formula	space group	case	method	remark	orientationally averaged effective hole mass (harmonic average) [m_0]	experiment
YBiH2O4	Pm	-	GGA-PBEsol	doubtful	1.687	-
monoclinic TiPtS2Se2	Pm	-	r²SCAN+D3(BJ)	-	0.906	-
trigonal Y2S2Se	P-3m1	-	PBE+D3(BJ)	-	1.360	-
Cd5Pb3Te8	Cm	on the lattice of Cd5Hg3Te8	PBE+D3	-	0.484	-
orthorhombic CdZnSSe	Pmm2	under 1.5 GPa pressure	PBE+D3(BJ)	-	0.256	-
cubic Cs2PdF6	Fm-3m	-	LDA	-	3.685	-
rhombohedral LiAsO3	R-3c	under biaxial strain of +0.5% in the (0001) plane	GLLB-SC	doubtful	1.910	-
K2PdBr4	P4/mmm	-	r²SCAN	doubtful	3.568	-
trigonal GeSiC2	P3m1	-	GLLB-SC	-	0.549	-
orthorhombic InGa2AlSb4	Pmm2	-	LDA	doubtful: the gap is so narrow that the bands may be inverted	0.041	-
rhombohedral SbBiSe2Te	R3m	-	SCAN	doubtful: the gap is so narrow that the bands may be inverted	0.116	-
trigonal Cd5BeS3Se3	P3m1	-	PBE+rVV10L	-	0.306	-
Li2O	Pn-3m	-	LDA	-	2.100	-
orthorhombic Sr2BiTaO6	Pmm2	under 6 GPa pressure	LDA	doubtful	1.138	-
orthorhombic Ca2MgHgN2I2	Cmm2	-	PBEsol+D3	doubtful	1.624	-
4H-SiC	-	under biaxial strain of +1.5% in the (0001) plane	SCAN	-	0.577	unstrained SiC (4H, P63mc): hole mass = 1 m_e (300 K)